First-principles data

## SnSiO₄ in I4̄, tetragonal, uniaxially strained by -2.4% along [001]
GLLB-SC results
calculated Eg: 6.50 eV

## cubic potassium bismuthide, pressure: 1.5 GPa
GLLB-SC results
hole effective mass (harmonic mean over directions): 0.663 mₑ